{"formula": "Ac(NO3)2Br", "sg": "C2/c", "xc": "DFT (r2SCAN)", "formation enthalpy [eV atom⁻¹]": -1.22}
{"formula": "LiTlVI6", "sg": "C2", "xc": "r²SCAN+U+rVV10", "formation enthalpy [eV atom⁻¹]": -0.64}
{"formula": "La3Cu4Zn4", "sg": "Immm", "xc": "DFT (r2SCAN)", "formation enthalpy [eV atom⁻¹]": -0.25}
{"formula": "Ba8Ta7O24", "sg": "P3m1", "xc": "DFT (r2SCAN)", "formation enthalpy [eV atom⁻¹]": -3.22}
{"formula": "ScI2", "sg": "P6_3mc", "xc": "r²SCAN+rVV10", "formation enthalpy [eV atom⁻¹]": -1.28}
{"formula": "PbZn2Br6", "sg": "C2/c", "xc": "r²SCAN+rVV10", "formation enthalpy [eV atom⁻¹]": -0.99}
{"formula": "NaAg2LaCl6", "sg": "R-3", "xc": "r²SCAN+rVV10", "formation enthalpy [eV atom⁻¹]": -1.77}
{"formula": "MgHfIr2", "sg": "P4/mmm", "xc": "DFT (r2SCAN)", "formation enthalpy [eV atom⁻¹]": -0.87}
{"formula": "Ra2AmMoO6", "sg": "Fmmm", "xc": "r²SCAN+U", "formation enthalpy [eV atom⁻¹]": -2.84}
{"formula": "LiAuThTe3", "sg": "Cmcm", "xc": "r²SCAN+rVV10", "formation enthalpy [eV atom⁻¹]": -1.00}
{"formula": "Sr3In3Sn2", "sg": "Cmcm", "xc": "DFT (r2SCAN)", "formation enthalpy [eV atom⁻¹]": -0.58}
{"formula": "RbLiGe2Cl6", "sg": "C2/c", "xc": "r²SCAN+rVV10", "formation enthalpy [eV atom⁻¹]": -1.44}